Computed values

1. anatase TiO2 with 1 Zn for Ti and 2 interstitial H in 16 formula units, lowest arrangement found, stress-free, space group P1: PBEsol (remark: not checked against measurements) calculated electronic band gap 2.1 eV
2. oxygen vacancy in amorphous mixed In–Si oxide, metal ratio In:Si = 5:1, averaged over sites, EF = CBM, ½O2 reference: HSE06 (relaxed in HSE06) (remark: a learned potential made the glass; not checked against measurements; some of its traps are shallow in r2SCAN, and may ionise in a larger cell) charged-state formation energy (q = 0) 3.76 eV
3. clean wurtzite ZnO(10-10), ordered monolayer of the carboxylic acid C11H5F17O2 (R-COOH → RCOO* + H*, R = 1H,1H,2H,2H-perfluorodecyl, H* on a surface anion), 1.99 molecules/nm², 1 per cell: rev-vdW-DF2 (remark: this kind of calculation missed its lab check; such changes were mostly too negative) work function change upon coating (vacuum level shift, no band bending) -0.35 eV
4. quartz-type GeO2, substitutional Y impurity at the Ge site paired with a substitutional N impurity at the O site, charge +1, spin 1/2, about C1 symmetry, nucleus: Ge with 3 O at 1.73 to 1.79 Å and 1 N at 1.89 Å, part of the defect, 1.89 Å from the atom with the most spin: PBEsol on HSE06 geometries (remark: a lower, rearranged state exists; the isotropic part lacks core polarization) a_iso(⁷³Ge) 18.3 MHz, anisotropic ⁷³Ge hyperfine coupling constant b (A∥ = a + 2b) 0.43 MHz
5. otherwise H-covered InN(0001)-2×2 with N adatoms, reaction SiH3* + H* → SiH4(g) (recombinative desorption) at an adatom and the nearest rest atom (N-SiH3 and In-H), 1.30 nm² cell: r2SCAN+rVV10 (remark: the reference surface relaxed to a lower form) qB(reacting In, TS) 1.46 e, qB(reacting N, TS) -1.31 e, qB(reacting H, TS) -0.72 e, qB(reacting Si, TS) 2.76 e
6. α-quartz O2Si, substitutional S impurity at the O site paired with a substitutional Ga impurity at the Si site, most favourable atomic arrangement for each defect charge: HSE06 (remark: the supercell may bias an open shell's anisotropy; not checked against measurements) dE_f/dε for biaxial strain in the (001) plane, tension positive, q = 0 -94 meV/%, rate of change of the formation energy with uniaxial-stress tensile strain along [100], q = 0, lowest value over orientations -78 meV/%, highest slope of formation energy vs. tensile strain among defect orientations, uniaxial stress along [100], charge 0 -12 meV/%
7. additional S atom in a-Ti42Si8N50, in one cell, at the highest saddle of the easiest endless path, with nearby atoms Ti 2.36, Ti 2.54, N 2.55, Ti 2.56, N 2.64, Ti 2.67, Ti 2.74, Ti 2.98 Å away, without zero-point energy: r2SCAN (remark: not checked against measurements; the glass itself settled at a site, which makes this unsure; a most stable site has a host atom moved to another place, and a lower one may have been missed; for H in metallic glasses such barriers are mostly above the measured ones; a learned potential made the glass) activation barrier for diffusion 4.90 eV
8. amorphous ternary oxide containing indium and zinc in a mole ratio of 1 to 2, O atom (neighbours Zn at 2.05 Å (which has 4 O), In at 2.09 Å (4 O), In at 2.11 Å (5 O); 2.55 Å from the defect) at an O vacancy holding two H (charge 0; as two H on metals; the missing O was bonded to 2 In and 1 Zn; nearest metals Zn at 1.8 Å, In at 1.9 Å, In at 2.4 Å, In at 3.1 Å and Zn at 3.6 Å): r2SCAN (remark: such values missed their lab check; a learned potential made the glass) ¹⁷O quadrupole coupling C_Q (eQV_zz/h) -5.68 MHz, asymmetry ηQ of the quadrupole coupling tensor 0.84
9. one V atom on free-standing monolayer 1H-MoTe2 with one Mo vacancy, where it lands, in a periodic sheet of 62 atoms: HSE06+rVV10 on r2SCAN+rVV10 geometries highest occupied molecular orbital (HOMO) energy with respect to the vacuum on the atom's side of the sheet -4.76 eV, energy of the lowest unoccupied state referenced to the atom-side vacuum level -4.06 eV
10. O4SiZr (I4_1/amd, tetragonal), Zr monovacancy paired with an O monovacancy, charge 0, atom: O with 1 O at 1.49 Å, 1 Si at 1.71 Å and 1 Zr at 2.41 Å, 2.2 Å from the defect: r2SCAN net Bader charge on O in the ground state -0.84 e, Bader charge difference Δq of O (defective minus pristine crystal) 0.64 e
11. diamond-cubic Ge, O interstitial paired with C on a lattice site, at the measured lattice, charge 0, Cs symmetry, local vibrational mode: the highest of 5, an asymmetric Ge-O-Ge stretch: r2SCAN mode frequency (harmonic) 862 1/cm, harmonic frequency calculated in the 64-atom host supercell with one k-point 874 1/cm, harmonic vibrational frequency with ¹⁸O substituted for ¹⁶O at the defect O atom 818 1/cm
12. bare α-Al2O3(0001), C atom (bonded to 3 H and B; C-B 1.62 Å) of intact adsorbed BMe3, coverage 0.73 per nm²: r2SCAN ΔSCF on r2SCAN+rVV10 geometries (remark: its lab check passed, but had no case like this) C 1s binding energy (referenced to the vacuum level of the adsorbate-free surface, calibrated to one measured line) 288.50 eV
13. RhSi (Pnma, orthorhombic), carbon atoms inserted at random interstitial positions, defect-to-lattice-site ratio 6.0:100, frozen ions, orientationally averaged: LDA + Kubo-Greenwood on PBEsol geometries (remark: not checked against measurements; the host has few or slow carriers, so it may be off severalfold; the interstitials may not be on their most stable site; a cell changed shape, which a film might not allow) residual resistivity ρ0 222 μΩ·cm, concentration-normalised residual resistivity of the defects 37 μΩ cm per % of sites
14. product complex of the gas-phase reaction Si(CH3)3(NHSi(CH3)3) + Si(NH2)(OSiH3)3 → Si(CH3)3(NH2) + Si(CH3)3(NHSi(OSiH3)3), singlet; second reactant: a molecular model of an amino group on oxide; surface modeled: silicon oxynitride: ωB97M-V//ωB97X-D3(BJ) (remark: not checked against measurements) ΔH_298 with respect to the isolated reactants -39.8 kJ mol⁻¹
15. (110) face of silicon with one hydrogen atom bonded to each outermost atom, one impact of a neutral 25 eV Ar atom, 0° incidence (along the normal), aimed 0.1 Å from the top Si atom, passing an H 1.2 Å above the top at 0.91 Å and an Si at the top at 0.10 Å, slab temperature 0 K, depths from the uppermost host atom, positive into the slab: r2SCAN molecular dynamics (remark: one trajectory, not a mean) distance from the impinging particle to its closest neighbor after 1.2 fs of simulation time 2.97 Å, distance from the impinging particle to its closest neighbor after 7.1 fs of simulation time 2.38 Å, distance from the impinging particle to its closest neighbor after 13.1 fs of simulation time 1.96 Å, distance from the impinging particle to its closest neighbor after 19.7 fs of simulation time 2.09 Å, distance from the impinging particle to its closest neighbor after 26.9 fs of simulation time 1.59 Å, distance from the impinging particle to its closest neighbor after 28.4 fs of simulation time 1.56 Å
16. 2H-AlN, substitutional W impurity at the Al site, total magnetic moment 4 μB for q = -1 and 5 μB for q = -2: DD-r2SCAN (remark: such values missed their lab check) relaxation energy in charge state -1, from the equilibrium geometry of charge state -2 1.12 eV, Huang–Rhys factor S for relaxation in charge state -1 from the geometry of charge state -2 48, effective vibrational quantum ħΩ at charge -1 along the generalized coordinate Q between charge states -1 and -2 20 meV, relaxation energy in charge state -2, from the equilibrium geometry of charge state -1 0.96 eV, Huang–Rhys factor S for relaxation in charge state -2 from the geometry of charge state -1 41, effective vibrational quantum ħΩ at charge -2 along the generalized coordinate Q between charge states -1 and -2 20 meV